Calculations on NbTiBr₆ [Fm3̄m] (at a pressure of 1 GPa) with PBEsol yield a unit-cell edge length a of 10.08 angstrom, a mass per unit volume of 4.019 g/cm3, a mean nearest-neighbour distance of 2.509 angstrom and a mean distance between the bromine site and the 2 closest atoms of 2.521 angstrom.

Calculations on Mo₃ZrN₄ [P3̄m1] (at a pressure of 9 GPa) with PET-OMat-S (machine-learned potential) yield a volume of 10.3 Å^3/atom.

With MACE-MPA-0 (machine-learned potential), we obtain for AlB₂Sb₂P [P3m1] a single-crystal elastic constant C11 of 71.87 GPa, a single-crystal elastic constant C12 of 20.95 GPa, a single-crystal elastic constant C13 of 23.02 GPa, a single-crystal elastic constant C33 of 64.26 GPa and a single-crystal elastic constant C44 of -29.81 GPa.

With PBE, we obtain for SnGeN₂ [Ima2] ((001) plane strained biaxially by +0.5%) a volume of 14.5 Å^3/atom.

With PBE, we obtain for FeCo2Ni [P3m1] a density of states N(E) averaged over approximately EF ± 0.2 eV of 0.875 states/eV per atom, a mean Fermi velocity ⟨vF⟩ of 3.095 10⁵ m/s, a spin polarization near EF of -59.44 %, a maximum atom-resolved spin moment of 2.459 Bohr magnetons, a ħω_p (directional average) of 5.582 eV and an in-plane Drude plasma frequency of 5.824 eV.

With PBE+D3(BJ), we obtain for As₂Te₃ [C2/m] a min. optical phonon freq. at Γ (imag. as negative) of 47.45 1/cm.

Calculations on Pb₂MgSSe₂ [P3̄m1] with PBE yield a ΘD (elastic) of 227.4 K.

With SCAN, we obtain for fluorite-type Sn₂Pt [Fm3̄m] a density of states N(E) averaged over approximately EF ± 0.2 eV of 0.302 states/eV per atom.

With PBEsol, we obtain for Zn₂MgO₃ [R3] (at a pressure of 10 GPa) (remark: without LO-TO splitting) an ω_max(Γ) of 621 1/cm.

Calculations on TiMoAl [P3m1] with EAM (force field) yield a volume of 17.4 Å^3/atom.

Calculations on Zr₂LaKO₆ [P4/mmm] (lattice parameters set to KLaTi₂O₆ values) with PBE0 yield a computed band gap of 5.53 eV.

With PBE+D3(BJ), we obtain for Ti₃LiO₆ [P3̄m1] a density of states N(E) averaged over approximately EF ± 0.2 eV of 0.534 states/eV per atom, a spin polarization near EF of 80.24 % and a maximum atom-resolved spin moment of 0.408 Bohr magnetons.

When Rh (Fm-3m) is measured, the C44 is 184 GPa (fcc, 300 K). Calculations on Rh [Fm3̄m] with PBEsol yield a single-crystal elastic constant C44 of 214.6 GPa.

With r2SCAN, we obtain for SnSi₂CGe₂ [I4̄m2] ((001) plane strained biaxially by +1.6%) a volume of 19.4 Å^3/atom.

With PBE, we obtain for V3Rh2PtGa3 [P-62m] a net magnetic moment μ of 0.00 μ_B/atom.

Experimentally, GaAs (F-43m) has a Poisson's ratio of 0.24, a Knoop hardness of 731 kgf/mm² (298 K), a longitudinal speed of sound of 5.24 km/s and a transverse speed of sound of 3.35 km/s (300 K). With r2SCAN, we obtain for wurtzite GaAs [P6₃mc] a single-crystal elastic constant C33 of 165.5 GPa, a single-crystal elastic constant C44 of 37.96 GPa, an isotropic Poisson ratio (VRH) of 0.241, an empirically estimated Vickers hardness of 7.017 GPa, a longitudinal sound speed in the polycrystalline material of 5.094 km/s and a S-wave velocity of the polycrystalline material of 2.976 km/s.